First-principles data

When YbCo2Ga2 (I4/mmm) (-2% biaxial strain in the (001) plane) is calculated with DFT (r2SCAN), the density is 9.150 g/cm³, the mean distance to the nearest neighbour is 2.467 Å, the shortest distance from Co to its first shell of neighbours is 2.315 Å and the longest distance from Co to its first shell of neighbours is 2.315 Å.
When Ca3Ag2Ga (P4/mmm) (+2% biaxial strain in the (100) plane) is calculated with HISS, the calculated band gap is 0.00 eV.
We ran optB88-vdW on V3Zn (Pm-3m) (spins ferromagnetic) (remark: doubtful) and found that its net magnetic moment is 0.17 μB/atom.
When NbRuFeIn (F-43m) is calculated with HSE12s, the volume is 15.1 Å³/atom.
We ran DFT (r2SCAN) on GeS$_{2}$ (germanium disulfide) (P4$_{2}$/nmc) and found that its hole mass (harmonic mean over directions) is 1.075 m_e.
We ran HISS on ScNi4Zn (F-43m) (+1.5% biaxial strain in the (001) plane) and found that its volume is 12.6 Å³/atom.
We ran DFT (r2SCAN) on Cu2HgPbS3Se (P1) (P1 order with 50% unlike pairs) and found that its formation energy is -0.29 eV/atom.
We ran rev-vdW-DF2 on ordered W$_{0.75}$Mo$_{0.25}$SeTe (Pm) (-3% biaxial strain parallel to (001)) and found that its density of states within about 0.4 eV of the Fermi level is 0.314 states/eV per atom, its energy relative to the unstrained cell is 26.06 meV/atom and its mean in-plane stress, positive in tension is -5.765 GPa.
We ran hybrid DFT (HSE06) on Pb$_{3}$Ge$_{3}$S$_{2}$Se$_{4}$ (P$\bar{3}$m1) and found that its calculated band gap is 0.46 eV.
When Ge$_{4}$Sn$_{2}$S$_{3}$Te$_{3}$ (P3m1) is calculated with DFT (r2SCAN), the lattice constant a is 4.070 Å, the lattice constant c is 21.75 Å, the density is 5.360 g/cm³ and the mean distance to the nearest neighbour is 2.739 Å.
We ran DFT (LDA) on Hf$_{2}$SnV$_{2}$Se$_{10}$ (P$\bar{3}$m1) and found that its density of states within about 0.4 eV of the Fermi level is 0.467 states/eV per atom, its spin polarisation near the Fermi level is 43.81 %, its shear modulus (Hill average) is 25.65 GPa, its Young's modulus (Hill average) is 63.70 GPa, its elastic constant C11 is 109.5 GPa and its elastic constant C12 is 25.90 GPa.
We ran PET-MAD-S 1.6 (machine-learned potential) on Au$_{2}$NiSn (R3m) (shear strain of +3.6% between the [1$\bar{1}$00] and [0001] directions) and found that its energy relative to the unstrained cell is 1.000 meV/atom and its shear stress is 0.471 GPa.
We ran DFT (PBEsol) on LaCoNb$_{2}$O$_{7}$Br (P4/mmm) and found that its volume is 14.6 Å³/atom.
When CsRbAgBi (Ama2) is calculated with DD-r²SCANH, the calculated band gap is 1.55 eV.
When ScP (P-6m2) (-1.5% uniaxial strain along [11-20]) is calculated with DFT (PBEsol), the density of states within about 0.2 eV of the Fermi level is 0.149 states/eV per atom, the energy relative to the unstrained cell is 1.767 meV/atom and the uniaxial stress, positive in tension is -1.941 GPa.
We ran DFT (LDA) on ZnS (zinc sulfide) (P3m1) and found that its calculated smallest direct gap is 1.950 eV. In the lab, ZnS (β, F-43m) shows a band gap of 3.66 eV.
When AsS (arsenic monosulfide) (Cmc2$_{1}$) (under 4.5 GPa) is calculated with DFT (r2SCAN), the density of states within about 0.4 eV of the Fermi level is 0.321 states/eV per atom.
We ran WC on PuGa (P4/mmm) (remark: not the ground state) and found that its density of states within about 0.2 eV of the Fermi level is 2.007 states/eV per atom, its mean Fermi velocity is 1.946 10⁵ m/s, its spin polarisation near the Fermi level is 70.21 % and its largest spin moment on one atom is 4.851 μB.
We ran DD-PBE0 on C26H18Se2 (P-1) (at 2 GPa) and found that its calculated smallest direct gap is 3.370 eV.
We ran PET-MAD-S 1.6 (machine-learned potential) on In$_{4}$AlN$_{4}$Sb (R3m) (+1% biaxial strain parallel to (0001)) and found that its volume is 17.9 Å³/atom.
We ran WC on Fe14AlSn (Cmmm) and found that its net magnetic moment is 1.77 μB/atom.
When wolframite indium tantalate (uniaxial [100] strain of -1%) is calculated with DFT (PBEsol), the hole mass (harmonic mean over directions) is 2.019 m_e, the energy relative to the unstrained cell is 0.558 meV/atom and the uniaxial stress, positive in tension is -1.339 GPa.
We ran MACE-MPA-0 (machine-learned potential) on NbV4Rh5 (P4/mmm) (+1.2% uniaxial strain along [100]) and found that its energy relative to the unstrained cell is 1.824 meV/atom and its uniaxial stress, positive in tension is 3.363 GPa.
When CsCNS (Pbcm) is calculated with DFT (PBEsol) (remark: doubtful), the hole mass (harmonic mean over directions) is 1.950 m_e.